Simulation summary

Within revPBE+D3(BJ), a neutral F vacancy in rutile MgF2 (P42/mnm) (24-atom cell) (remark: doubtful) is found to have a total magnetic moment per cell of 0.000 μB and a highest spin moment of any atom of 0.000 μB.